Relaxed structures from a DFT study of randomly placed Y atoms on Si sites in YSi (Cmcm); 6.2 per 100 lattice sites, or 12% of the Si sites

They can include metastable forms, forms that only their symmetry keeps from distorting, and reference structures, such as a clean host or a free molecule. Many lattices were held, and may come from another functional. Learned potentials proposed many of the starting structures, and made any amorphous part.

A periodic cell (84 Si and 108 Y atoms), relaxed in PBEsol with the lattice free:
192
Lattice="-14.698 5.3428 -0.0011 -4.1843 -10.6391 -11.9009 -4.1896 -10.6605 11.9258" pbc="T T T"
Y -8.448 -9.172 -10.877
Si -16.806 -6.056 -10.833
Y -10.524 -6.852 -8.961
Y -14.719 -6.805 -8.958
Si -14.701 -9.768 -8.89
Si -6.309 -9.81 -8.856
Y -18.982 -6.781 -8.876
Y -6.313 -6.844 -8.911
Si -12.612 -4.571 -8.943
Si -16.839 -4.481 -8.932
Y -8.411 -11.918 -8.781
Si -10.559 -9.85 -8.835
Y -10.395 -3.748 -7.226
Y -14.775 -3.778 -7.097
Si -12.601 -6.12 -7.035
Si -8.411 -6.11 -7.006
Si -4.211 -6.145 -7.013
Si -6.307 -11.359 -6.867
Y -12.625 -9.101 -6.868
Y -8.427 -9.101 -6.885
Y -4.178 -9.144 -6.927
Si -16.819 -6.086 -6.947
Y -15.069 -11.594 -6.832
Si -10.556 -11.355 -6.839
Y -16.904 -9.029 -6.85
Y -6.215 -14.365 -6.545
Y -12.434 -1.212 -5.53
Si -4.13 -4.561 -5.122
Y -16.74 -1.503 -5.118
Y -8.414 -12.108 -4.959
Si -6.285 -9.787 -4.973
Y -14.69 -6.781 -4.96
Y -10.482 -6.784 -4.993
Y -6.315 -6.805 -5.047
Si -16.742 -4.52 -4.976
Si -8.463 -4.487 -5.019
Y -12.589 -4.258 -4.952
Si -10.515 -9.775 -4.906
Y -18.899 -6.753 -4.922
Si -8.41 -15.193 -4.801
Y -12.6 -12.15 -4.846
Si -14.684 -9.726 -4.815
Si -18.906 -9.726 -4.729
Y -16.909 -11.828 -4.551
Y -6.156 -3.752 -3.254
Si -10.791 -0.64 -3.271
Si -4.145 -6.151 -3.166
Si -8.379 -6.021 -3.065
Y -1.924 -4.116 -3.091
Y -13.987 -1.012 -3.128
Si -10.479 -11.395 -3.018
Si -6.316 -11.418 -3.001
Y -4.17 -9.162 -3.022
Y -8.383 -9.098 -3.036
Si -16.786 -6.152 -2.98
Si -8.415 -16.785 -2.857
Y -10.512 -14.477 -2.919
Y -12.557 -9.086 -2.909
Si -12.554 -6.13 -2.874
Y -10.529 -3.654 -2.912
Y -18.966 -14.384 -2.8
Y -6.353 -14.434 -2.819
Si -19.002 -11.348 -2.803
Si -14.632 -11.329 -2.842
Y -16.765 -9.071 -2.834
Y -14.767 -4.05 -2.782
Y -14.549 -14.391 -2.703
Y -16.58 -1.627 -1.345
Y -8.768 -1.103 -1.336
Y -8.494 -12.176 -1.161
Y -6.259 -6.875 -1.198
Si -4.152 -4.694 -1.199
Y -16.85 -12.162 -1.096
Y -12.434 -12.159 -1.073
Si -6.301 -9.861 -1.121
Y -18.84 -6.845 -1.11
Si -6.381 0.792 -1.065
Y -14.701 -17.507 -0.955
Si -16.771 -15.179 -0.967
Si -14.626 -9.773 -0.967
Si -10.426 -9.824 -1
Si -16.845 -4.606 -0.974
Si -14.356 0.767 -1.016
Y -11.141 0.975 -1.03
Y -10.498 -17.506 -0.933
Si -12.529 -15.246 -0.922
Si -8.439 -15.223 -0.943
Si -21.037 -15.108 -0.882
Y -21.036 -12.143 -0.921
Si -18.911 -9.836 -0.92
Y -14.668 -6.844 -0.903
Y -10.425 -6.826 -0.928
Si -12.536 -4.649 -0.899
Y -8.165 -4.162 -0.905
Y -4.343 -1.673 -0.869
Y -14.556 3.817 -0.863
Y -12.549 -1.737 -0.572
Y -1.869 -3.719 0.608
Si -12.569 -16.859 1.015
Si -16.815 -16.773 1.011
Si -8.441 -16.806 1.04
Y -14.668 -14.716 1.005
Y -6.328 -14.716 1.001
Y -18.871 -14.459 1.024
Y -10.464 -14.478 1.018
Y -6.418 -11.706 0.991
Si -18.853 -11.456 0.988
Si -10.39 -11.452 0.978
Y -4.25 -9.434 0.982
Y -12.479 -9.153 0.99
Y -16.8 -9.137 0.988
Y -8.326 -9.148 0.997
Y -3.661 -6.459 0.95
Si -16.797 -6.168 1.001
Si -12.548 -6.193 1.038
Y -14.727 -3.847 1.007
Y -6.712 -1.129 0.981
Si -14.894 -0.798 1.037
Si -2.162 -0.756 1.002
Y -8.477 1.576 1.032
Y -8.433 -19.785 1.092
Y -14.632 -11.668 1.061
Si -8.295 -6.203 1.051
Y -6.002 -4.247 1.084
Y -10.5 -3.835 1.215
Si -10.421 -0.763 1.17
Y -12.844 1.583 1.365
Si -12.533 -15.248 2.945
Si -18.905 -9.843 2.901
Si -14.603 -9.658 2.944
Y -14.671 -6.782 2.944
Y -12.799 -1.572 2.858
Si -8.416 -15.227 2.987
Y -12.364 -12.19 3.024
Y -21.001 -12.148 2.961
Si -10.425 -9.856 2.98
Y -10.437 -6.897 2.977
Si -8.214 -4.663 2.979
Si -16.814 -4.558 2.983
Si -12.6 -4.584 3.004
Y -3.688 -4.326 3.047
Y -16.888 -12.2 3.065
Si -6.283 -9.85 3.061
Y -18.815 -6.831 3.085
Si -14.969 0.847 3.132
Y -8.5 -12.19 3.156
Y -6.22 -6.883 3.166
Y -8.477 -1.629 3.254
Y -16.6 -1.627 3.382
Si -14.56 -11.343 4.664
Y -6.303 -14.428 4.848
Si -18.944 -11.368 4.816
Y -16.758 -9.047 4.789
Y -10.285 -4.066 4.769
Y -12.537 -9.101 4.931
Si -12.576 -6.143 4.913
Y -14.733 -3.788 4.905
Y -10.502 -14.491 4.953
Si -10.514 -11.409 5.005
Si -6.292 -11.418 4.959
Y -8.359 -9.141 4.992
Y -4.172 -9.122 4.977
Si -16.725 -6.074 4.961
Si -8.328 -6.204 5.057
Y -6.309 -3.831 5.104
Si -4.163 -6.093 5.166
Si -14.578 -0.741 5.164
Si -18.883 -9.836 6.689
Y -8.465 -12.156 6.8
Si -14.66 -9.715 6.777
Y -18.824 -6.753 6.775
Y -12.671 -12.107 6.892
Si -10.479 -9.79 6.912
Si -6.274 -9.836 6.932
Y -12.42 -4.198 6.914
Y -6.279 -6.851 7.047
Y -10.462 -6.818 6.994
Y -14.68 -6.718 6.979
Si -8.436 -4.565 7.038
Si -16.759 -4.423 6.969
Y -16.782 -1.445 7.098
Y -16.89 -8.854 8.471
Y -12.624 -9.042 8.787
Si -10.535 -11.381 8.869
Si -16.84 -5.966 8.918
Y -6.346 -11.701 9.01
Y -8.422 -9.158 8.956
Y -4.208 -9.146 8.989
Si -8.379 -6.158 9.001
Si -12.578 -6.054 9.012
Y -14.726 -6.615 10.938
Si -6.299 -9.823 11.054

A periodic cell (84 Si and 108 Y atoms), relaxed in PBEsol with the lattice free:
192
Lattice="-0.0016 0.0152 15.7945 -14.7452 5.3303 0.007 -6.3098 -15.9638 -0.0145" pbc="T T T"
Y -10.549 -11.363 0.598
Y -12.639 -8.991 0.704
Si -14.689 -11.492 0.839
Y -16.866 -9.166 0.948
Y -14.789 -0.953 0.914
Y -6.244 -14.5 1.016
Si -12.706 -6.062 1.028
Y -10.488 -3.992 1.045
Y -10.713 -0.983 0.95
Si -6.405 -0.784 1.028
Si -2.049 -0.81 1.032
Y -4.22 1.386 0.993
Y -12.675 1.502 0.983
Y -8.429 1.506 0.975
Si -12.59 4.471 1.011
Y -8.243 -9.093 1.089
Si -8.379 -6.102 1.096
Y -14.704 -3.989 1.13
Y -2.122 -3.776 1.094
Si -6.279 -11.452 1.171
Si -16.823 -6.09 1.183
Si -4.139 -6.038 1.176
Y -4.268 -9.08 1.391
Y -6.454 -3.746 1.352
Si -8.358 -15.177 2.92
Y -4.22 -1.509 2.91
Y -16.804 -12.117 2.99
Y -8.439 -12.14 3.025
Si -18.891 -9.86 2.997
Si -10.625 -9.859 3.028
Y -14.448 -9.725 2.963
Y -10.584 -6.862 2.968
Si -12.604 -4.54 3.038
Si -6.351 0.74 2.989
Si -10.551 0.848 3.044
Y -14.688 3.825 2.979
Y -12.619 -12.236 3.101
Si -6.351 -9.869 3.128
Y -18.914 -6.852 3.1
Y -6.322 -6.829 3.086
Y -14.727 -6.67 3.067
Si -16.833 -4.556 3.099
Si -8.476 -4.573 3.108
Si -4.224 -4.522 3.092
Y -8.405 -1.523 3.104
Si -14.762 0.827 3.087
Y -16.905 -1.508 3.178
Y -12.697 -1.523 3.253
Y -10.438 -14.452 4.739
Y -6.288 -14.479 4.908
Y -14.708 -3.774 4.939
Y -10.558 -3.772 4.935
Si -6.296 -0.818 4.909
Si -2.053 -0.799 4.858
Y -8.49 1.549 4.906
Si -6.335 -11.465 4.975
Si -10.537 -11.371 4.976
Y -4.205 -9.159 4.987
Y -16.871 -9.137 5.049
Y -8.488 -9.139 4.973
Si -8.497 -6.162 4.965
Si -16.809 -6.104 5.018
Si -12.612 -6.07 4.987
Si -4.217 -6.14 5.014
Y -6.356 -3.838 5.008
Y -2.099 -3.798 4.994
Si -14.765 -0.706 5.025
Si -10.559 -0.717 4.959
Y -12.647 1.549 5.02
Si -12.622 4.536 4.976
Si -14.768 -11.437 5.092
Y -12.509 -9.074 5.204
Y -4.069 -1.547 6.728
Si -8.401 -15.182 6.798
Y -8.539 -1.519 6.802
Y -8.446 -12.135 6.886
Si -18.982 -9.837 6.911
Si -6.347 -9.85 6.861
Y -18.928 -6.814 6.854
Y -14.688 -6.806 6.872
Y -10.573 -6.8 6.933
Y -6.368 -6.837 6.869
Si -8.505 -4.565 6.857
Si -16.786 -4.489 6.868
Si -12.627 -4.481 6.92
Si -4.21 -4.547 6.872
Y -16.809 -1.483 6.904
Y -12.65 -1.455 6.925
Si -10.558 0.816 6.938
Y -14.753 3.851 6.927
Y -16.856 -12.125 6.968
Y -12.63 -11.919 7.041
Si -14.752 -9.808 6.964
Si -10.472 -9.795 7.025
Si -14.742 0.841 6.967
Y -6.233 1.018 7.007
Si -6.293 -11.5 8.714
Y -4.16 -9.142 8.713
Si -16.767 -6.076 8.737
Si -4.175 -6.14 8.731
Y -10.18 -14.359 8.846
Y -16.886 -9.122 8.827
Si -8.515 -6.132 8.825
Y -6.388 -4.05 8.771
Y -2.128 -3.81 8.838
Y -6.336 -14.493 8.866
Si -10.486 -11.358 8.934
Si -14.787 -11.34 8.926
Y -8.389 -9.134 8.906
Si -12.652 -6.081 8.897
Y -14.717 -3.796 8.867
Y -10.568 -3.787 8.851
Y -6.247 -1.048 8.923
Si -14.753 -0.775 8.878
Si -10.555 -0.779 8.883
Si -2.125 -0.815 8.865
Y -12.652 1.511 8.887
Y -8.681 1.601 8.921
Si -12.666 4.521 8.877
Y -12.617 -9.086 8.962
Y -18.795 -6.895 10.45
Y -6.249 -6.902 10.485
Si -6.17 -10.008 10.572
Si -8.541 -4.601 10.728
Si -16.844 -4.517 10.733
Si -4.25 -4.541 10.676
Y -8.354 -12.196 10.764
Y -12.646 -11.861 10.836
Si -18.981 -9.873 10.807
Si -14.863 -9.753 10.806
Y -14.796 -6.764 10.838
Y -16.912 -1.478 10.778
Si -14.777 0.839 10.767
Si -10.594 0.793 10.849
Y -6.215 1.071 10.794
Y -14.763 3.83 10.826
Y -10.588 3.839 10.819
Y -10.606 -6.837 10.856
Si -12.646 -4.483 10.861
Y -12.676 -1.467 10.869
Si -2.085 0.758 10.907
Si -10.412 -9.807 10.994
Y -8.579 -1.507 10.958
Y -4.05 -1.528 11.037
Y -4.307 -8.923 12.439
Y -6.437 -3.659 12.373
Si -4.471 -6.009 12.611
Y -2.172 -3.762 12.641
Si -14.864 -11.367 12.711
Y -7.857 -9.538 12.686
Y -12.882 -9.065 12.733
Si -17.036 -6.091 12.698
Y -14.797 -3.753 12.745
Si -14.877 -0.683 12.713
Y -12.687 1.533 12.746
Y -6.292 -14.678 12.835
Y -5.549 -11.668 12.819
Si -10.407 -11.595 12.828
Y -16.953 -9.091 12.807
Si -12.672 -6.074 12.824
Y -8.526 1.536 12.85
Si -12.636 4.498 12.809
Y -8.137 -6.38 12.887
Y -10.524 -3.8 12.888
Si -10.557 -0.77 12.861
Si -6.307 -0.761 12.858
Si -2.055 -0.81 12.913
Y -10.386 -14.464 13.041
Y -10.243 -9.21 14.151
Y -12.843 -12.234 14.469
Y -12.768 -1.508 14.469
Y -17.153 -1.127 14.595
Si -14.854 0.889 14.638
Y -8.081 -12.251 14.733
Si -14.831 -9.862 14.737
Y -8.305 -1.572 14.712
Si -10.57 0.864 14.703
Si -18.945 -9.922 14.829
Y -14.828 -6.768 14.822
Si -12.723 -4.478 14.784
Y -17.236 -4.284 14.842
Y -4.762 -4.274 14.767
Si -6.369 0.762 14.782
Y -14.716 3.816 14.844
Y -10.546 3.813 14.754
Si -8.33 -15.211 14.873
Si -8.176 -4.513 14.946
Y -4.201 -1.298 14.885
Si -5.958 -9.948 14.983
Y -10.625 -6.521 14.974
Y -6.125 -7.019 15.128
Y -18.84 -6.999 15.241

A periodic cell (84 Si and 108 Y atoms), relaxed in PBEsol with the lattice free:
192
Lattice="0.004 10.6766 -11.7328 -0.0191 -10.6732 -11.73 -17.0488 -0.0187 -0.0115" pbc="T T T"
Si -14.958 -0.72 -22.419
Si -2.138 -0.862 -22.283
Y -17.045 -1.524 -20.454
Y -12.877 -1.489 -20.489
Si -14.947 0.821 -20.454
Si -2.139 0.786 -20.453
Si -6.387 0.845 -20.354
Si -10.696 0.92 -20.414
Y -4.219 -1.539 -20.338
Y -8.481 -1.301 -20.06
Y -10.777 -3.749 -18.667
Y -6.322 -3.744 -18.575
Si -10.786 -0.702 -18.565
Y -0.029 1.468 -18.559
Y -2.128 -3.856 -18.496
Y -14.965 -3.84 -18.534
Si -14.948 -0.833 -18.548
Si -2.069 -0.808 -18.514
Y -12.837 1.512 -18.527
Y -4.22 1.526 -18.517
Y -8.542 1.591 -18.466
Si -6.319 -0.745 -18.364
Y -15.069 3.717 -16.785
Si -0.128 5.988 -16.802
Y -8.703 -1.537 -16.744
Y -4.088 -1.55 -16.707
Y -2.149 3.742 -16.69
Si -4.23 6.073 -16.658
Si -17.059 -4.56 -16.584
Si -12.815 -4.497 -16.606
Si -8.568 -4.53 -16.614
Si -4.258 -4.538 -16.615
Y -12.809 -1.518 -16.631
Y -0.013 -1.526 -16.577
Si -14.977 0.731 -16.631
Si -2.109 0.754 -16.581
Si -6.33 0.978 -16.634
Y -10.665 3.732 -16.575
Y -6.37 3.864 -16.581
Si -10.687 0.787 -16.527
Y -12.649 6.249 -16.487
Y -8.786 6.327 -16.169
Y -15.353 6.538 -14.868
Y -6.37 -1.066 -14.777
Y -12.938 1.439 -14.755
Si -17.038 -6.14 -14.662
Si -12.809 -6.088 -14.666
Si -8.552 -6.079 -14.702
Si -4.241 -6.093 -14.692
Y -14.925 -3.847 -14.658
Y -2.142 -3.845 -14.652
Si -14.94 -0.862 -14.669
Si -10.669 -0.808 -14.661
Y -8.38 1.415 -14.731
Y -0.011 1.421 -14.657
Si -13.261 4.316 -14.689
Si -0.116 4.347 -14.736
Si -4.138 4.419 -14.692
Y -2.084 6.746 -14.709
Y -6.423 -4.029 -14.641
Y -10.645 -3.809 -14.645
Si -2.132 -0.85 -14.622
Y -4.204 1.43 -14.621
Y -6.178 6.596 -14.478
Si -8.393 4.217 -14.396
Y -10.902 7.423 -14.281
Y -8.553 9.142 -13.245
Y -11.05 4.245 -12.986
Si -8.619 6.171 -12.936
Si -10.588 -9.67 -12.776
Y -13.337 6.497 -12.849
Si -6.056 -9.741 -12.749
Y -14.939 -6.823 -12.713
Y -10.646 -6.768 -12.741
Y -6.357 -6.821 -12.73
Y -2.123 -6.677 -12.715
Si -4.28 -4.555 -12.695
Si -17.039 -4.542 -12.725
Si -12.789 -4.514 -12.722
Si -8.534 -4.54 -12.668
Y -17.046 -1.561 -12.719
Y -12.794 -1.519 -12.711
Si -14.937 0.7 -12.722
Si -2.096 0.718 -12.69
Y -6.106 3.617 -12.718
Y -2.066 3.718 -12.699
Si -4.071 5.945 -12.685
Si -15.008 -9.81 -12.613
Y -4.15 -1.583 -12.581
Si -6.327 0.671 -12.592
Y -10.57 1.176 -12.61
Y -15.102 3.692 -12.647
Si -0.023 6.072 -12.629
Y -4.083 8.922 -12.624
Y -0.091 9.122 -12.565
Y -8.607 -1.546 -12.549
Y -12.628 9.583 -12.488
Y -8.595 4.313 -10.864
Si -17.053 -6.133 -10.785
Si -12.792 -6.137 -10.819
Si -8.513 -6.143 -10.785
Y -14.918 -3.863 -10.784
Y -2.137 -3.855 -10.772
Y -6.399 -3.842 -10.792
Si -14.933 -0.862 -10.771
Y -17.047 1.427 -10.779
Si -13.016 4.616 -10.757
Y -6.26 6.544 -10.846
Y -10.71 6.648 -10.778
Y -6.579 9.672 -10.796
Y -12.808 -9.1 -10.685
Y -8.409 -9.082 -10.737
Si -4.288 -6.108 -10.743
Y -10.665 -3.88 -10.732
Si -10.718 -0.901 -10.681
Si -6.321 -0.884 -10.716
Si -2.076 -0.848 -10.742
Y -4.181 1.414 -10.714
Y -12.966 1.472 -10.679
Si -4.082 4.435 -10.726
Si -0.046 4.494 -10.671
Y -2.079 6.787 -10.682
Y -10.232 9.717 -10.71
Y -0.03 -9.144 -10.632
Y -8.33 1.255 -10.492
Y -15.151 6.893 -10.543
Y -4.382 -9.077 -10.417
Si -8.459 6.694 -9.079
Y -14.942 -6.853 -8.868
Y -2.165 -6.856 -8.88
Si -0.023 -4.548 -8.861
Si -10.732 0.757 -8.907
Y -11.078 3.672 -8.92
Y -10.649 -6.817 -8.841
Y -6.414 -6.797 -8.783
Si -12.824 -4.594 -8.836
Si -8.492 -4.572 -8.812
Si -4.289 -4.534 -8.822
Y -17.011 -1.552 -8.84
Y -12.841 -1.556 -8.763
Y -4.215 -1.548 -8.795
Si -6.234 0.677 -8.763
Si -14.981 0.769 -8.844
Si -2.069 0.782 -8.834
Y -6.048 3.681 -8.819
Y -14.968 3.804 -8.754
Si -12.913 6.114 -8.798
Si -4.171 6.069 -8.755
Y -8.496 -1.561 -8.724
Y -2.085 3.791 -8.731
Si -0.044 6.102 -8.674
Y -8.594 4.614 -7.26
Y -10.648 -3.789 -7.069
Y -8.516 1.431 -7.052
Si -12.847 -6.164 -6.954
Si -0.072 -6.208 -6.986
Si -2.061 -0.832 -6.975
Si -10.684 -0.693 -6.959
Y -12.847 1.555 -6.959
Si -4.264 -6.149 -6.881
Y -15.007 -3.864 -6.95
Y -2.161 -3.89 -6.935
Si -14.938 -0.762 -6.899
Y -17.043 1.482 -6.896
Y -4.161 1.469 -6.893
Si -8.531 -6.053 -6.823
Y -6.364 -3.828 -6.825
Si -6.327 -0.823 -6.817
Si -17.046 4.502 -6.782
Si -4.172 4.517 -6.798
Si -12.835 4.573 -6.8
Y -4.025 -1.6 -5.105
Y -0.042 -1.591 -5.078
Y -12.673 -1.242 -5.108
Si -6.419 0.963 -5.127
Y -8.685 -1.22 -5.043
Si -14.943 0.816 -4.981
Si -10.676 0.985 -5.039
Si -2.067 0.732 -4.95
Y -14.924 3.852 -4.874
Y -10.713 3.92 -4.869
Y -6.349 3.906 -4.933
Y -2.079 3.811 -4.829
Y -4.308 1.674 -3.309
Y -6.164 -0.913 -3.109
Si -2.014 -0.909 -3.074
Y -8.46 1.635 -3.078
Si -10.707 -0.413 -3.019
Y -17.038 1.481 -3
Y -12.803 1.642 -2.997
Y -14.736 -1.106 -2.899
Y -2.559 0.852 -0.984
